PBE0-D3(BJ)//ωB97X-D3(BJ) run on gas-phase ion-pair formation e⁻ + SiMe3(NCO) → SiMe2(NCO)⁺ + CH3⁻ + e⁻ (remark: not checked against measurements) finished: thermochemical threshold energy at 0 K = 10.46 eV
B2GP-PLYP-D3(BJ)//ωB97X-D3(BJ) run on gas-phase dissociative ionization e⁻ + CoCp(CO)(NH3) → Co(CO)(NH3) + Cp⁺ + 2 e⁻ (remark: not checked against measurements; the double hybrid and the other functionals disagree; a ground state's spin is unsure; spin-contaminated) finished: thermochemical threshold energy at 0 K = 10.14 eV
B2GP-PLYP-D3(BJ)//ωB97X-D3(BJ) run on the gas-phase ion-pair formation e⁻ + ZnCpCl → ZnCl⁻ + Cp⁺ + e⁻ (remark: not checked against measurements) finished: thermochemical threshold energy at 0 K = 9.01 eV
PBE0-D3(BJ)//ωB97X-D3(BJ) run on dissociative electron capture by gaseous GeH4 to give GeH3 + H⁻ (remark: not checked against measurements) finished: thermochemical threshold energy at 0 K = 2.88 eV
PBE0-D3(BJ)//ωB97X-D3(BJ) run on reaction N2F2(g) + e⁻ → NF⁺(g) + NF⁻(g) + e⁻, parent molecule: difluorodiazene (remark: not checked against measurements) finished: thermochemical threshold energy at 0 K = 16.03 eV
PBE0-D3(BJ)//ωB97X-D3(BJ) run on gas-phase electron–LaH2(NH2) collision process yielding the LaH(NH2)⁺ fragment ion, a neutral H atom and 2 free electrons (remark: not checked against measurements) finished: thermochemical threshold energy at 0 K = 8.01 eV
r²SCAN-D4//ωB97X-D3(BJ) run on the gas-phase ion-pair formation e⁻ + LaCl2(NCO) → LaCl2⁺ + NCO⁻ + e⁻ (remark: not checked against measurements) finished: thermochemical threshold energy at 0 K = 7.66 eV
r²SCAN-D4//ωB97X-D3(BJ) run on gas-phase electron–SeS2 collision process yielding the SeS⁺ fragment ion, a neutral S atom and 2 free electrons (remark: not checked against measurements) finished: thermochemical threshold energy at 0 K = 11.80 eV
PBE0-D3(BJ)//ωB97X-D3(BJ) run on gas-phase dissociative ionization e⁻ + As(OEt)2 → As(OEt)⁺ + OEt + 2 e⁻ (remark: not checked against measurements; a structure keeps a stray imaginary mode) finished: thermochemical threshold energy at 0 K = 10.73 eV
PBE0-D3(BJ)//ωB97X-D3(BJ) run on the gas-phase dissociative electron attachment e⁻ + SeO2(OH)2 → SeO(OH)2⁻ (as loosely held pieces) + O (remark: not checked against measurements) finished: thermochemical threshold energy at 0 K = 0.61 eV
PBE0-D3(BJ)//ωB97X-D3(BJ) run on the gas-phase dissociative ionization e⁻ + W(NtBu)2(NMe2) → W(NtBu)2⁺ + NMe2 + 2 e⁻ (remark: not checked against measurements) finished: thermochemical threshold energy at 0 K = 10.36 eV
ωB97M-V//ωB97X-D3(BJ) run on the gas-phase ion-pair formation e⁻ + IrCl2Br2 → IrCl2Br⁺ + Br⁻ + e⁻ (remark: not checked against measurements; a ground state's spin is unsure) finished: thermochemical threshold energy at 0 K = 7.95 eV